DFT results

We ran r2SCAN on an O atom (bonded to 3 Ga; 2.68 Å from the defect) at interstitial H (charge -1; as H on metal; nearest metals In at 1.8 Å, Ga at 1.9 Å, Ga at 2.3 Å, In at 2.6 Å and Ga at 3.7 Å) in non-crystalline In–Ga–Zn oxide with [In]:[Ga]:[Zn] = 3:2:1 (remark: such values missed their lab check; a learned potential made the glass; usually not the lowest form at this charge; includes a lasting rearrangement of the glass) and found that its ¹⁷O quadrupole coupling constant (C_Q) is 5.47 MHz and its asymmetry parameter η of the electric field gradient tensor is 0.42. When an O atom (bonded to 1 In and 3 Zn at 1.93 to 2.23 Å) in amorphous In-Zn oxide (In:Zn = 1:5) (defect-free, quenched sample 6) is calculated with r²SCAN with semicore states (remark: such values missed their lab check; a learned potential made the glass), the ¹⁷O quadrupole coupling constant (C_Q) is -1.82 MHz. We ran LAK on r²SCAN geometries on an O atom (bonded to 1 Ga and 2 Zn; 2.88 Å from the defect) at an O vacancy holding one H (charge -1; as H on metal; the missing O was bonded to 1 In, 1 Ga and 2 Zn; nearest metals Ga at 1.7 Å, Zn at 1.9 Å, In at 2.1 Å, Zn at 2.2 Å and Zn at 3.4 Å) in a-InGaZnO4 (cooling rate 270 K/ps) (remark: such values missed their lab check; a learned potential made the glass; metals trap two of the electrons, and in HSE06 such forms are almost never as stable as charge +1) and found that its ¹⁷O quadrupole coupling constant (C_Q) is 3.41 MHz. When an O atom (bonded to 2 In and 2 Zn at 2.00 to 2.50 Å) in non-crystalline In–Ga–Zn oxide with [In]:[Ga]:[Zn] = 5:1:6 (no defects, quench #6) is calculated with LAK on r²SCAN geometries (remark: such values missed their lab check; a learned potential made the glass), the ¹⁷O quadrupole coupling constant (C_Q) is 2.20 MHz. We ran r2SCAN on an O atom (bonded to 2 In and 2 Zn; 2.46 Å from the defect) at an O vacancy (charge +2; the missing O was bonded to 1 In and 3 Zn; nearest metals Zn at 2.2 Å, In at 2.2 Å, Zn at 2.3 Å, Zn at 2.3 Å and In at 2.8 Å) in amorphous In-Ga-Zn oxide (In:Ga:Zn = 5:1:3) (remark: such values missed their lab check; a learned potential made the glass) and found that its ¹⁷O quadrupole coupling constant (C_Q) is 1.84 MHz and its asymmetry parameter η of the electric field gradient tensor is 0.29. We ran HSE06 on r²SCAN geometries on an O atom (bonded to 1 In and 2 Ga; 2.66 Å from the defect) at an O vacancy (charge 0; the missing O was bonded to 3 Ga; nearest metals Ga at 1.5 Å, In at 2.2 Å, Ga at 2.8 Å, Ga at 2.9 Å and Ga at 3.4 Å) in amorphous In-Ga oxide (In:Ga = 1:2) (remark: such values missed their lab check; a learned potential made the glass) and found that its ¹⁷O quadrupole coupling constant (C_Q) is 5.06 MHz. When an O atom (bonded to 3 Ga at 1.80 to 2.00 Å) in Ga-Zn-O in the amorphous phase (Ga:Zn at. ratio 2:1) (no defects, quench #5) is calculated with r²SCAN with semicore states (remark: such values missed their lab check; a learned potential made the glass), the ¹⁷O quadrupole coupling constant (C_Q) is 5.10 MHz. When an O atom (bonded to 3 In and 1 Zn; 2.73 Å from the defect) at an O vacancy with one H 3.8 Å away (charge -1; as H on metal; the missing O was bonded to 3 In and 1 Zn; the metals nearest to the vacant site are Zn at 1.8 Å, In at 1.8 Å, In at 2.2 Å, Zn at 2.9 Å and In at 3.2 Å) in In-Zn-O in the amorphous phase (In:Zn at. ratio 2:1) is calculated with LAK on r²SCAN geometries (remark: such values missed their lab check; a learned potential made the glass; it may ionize in a larger cell; metals trap two of the electrons, and in HSE06 such forms are almost never as stable as charge +1), the ¹⁷O quadrupole coupling constant (C_Q) is -2.15 MHz.